- 2H-AlCuO₂, uniaxial [112̄0] strain of +2.4%: vdW-DF-C09 strain energy 4.801 meV atom⁻¹, σ (uniaxial, tension positive) 6.184 GPa
- Fe₂HfYCGe₂ (Cm), at p = 2.5 GPa: r²SCAN longest Y bond length in the first coordination shell 2.562 angstrom, ΔV/V -1.563 %
- GaIn₃TeSe₃ (R3m), uniaxial [112̄0] strain of -0.8%: PET-OMat-S+D3(BJ) (machine-learned potential) strain energy 0.306 meV atom⁻¹, σ (uniaxial, tension positive) -0.425 GPa
- Na2SeS (P63mc), -0.8% biaxial strain in the (10-10) plane: LDA calculated E_g^dir 0.641 eV
- Al₆CuNi₃Pt₂ (Amm2): MS-B86bl N(E) within ~0.4 eV of E_F 0.328 states/eV per atom
- ZnHg₅STe₅ (P3m1), constrained to the Cd₅ZnSTe₅ lattice: r2SCANh (remark: doubtful: the run may have ended in a false, metastable or unconverged electronic or spin state) calculated E_g^dir 0.218 eV
- MoTiAs (P6̄2m): MACE-MPA-0 (machine-learned potential) volume 15.4 A^3/atom
- Bi₂CaS₄ (I422), constrained to the CaIn₂S₄ lattice: r²SCAN mean nearest-neighbour distance 2.764 angstrom, ⟨d⟩ from the Bi site to its 4 NNs 2.712 angstrom